At the transition-state theory on rev-vdW-DF2//r2SCAN+rVV10 level, the reaction MoCl5 → MoCl4* + Cl* at a full inhibitor layer of 1,3-diisopropylimidazol-2-ylidene (bound by IiPr → C9H15N2* + ½ H2; 1.7 per nm²) on TiN (100), bare (in-plane cell area 1.78 nm², pressure of the gas 10 Pa) (remark: not checked against measurements; its electronic state is in doubt; no saddle was found; the products lie above the transition state; with estimated vibrations) shows a lg(r_f / s⁻¹) per site, reverse reaction excluded, T = 400 °C of 4.1.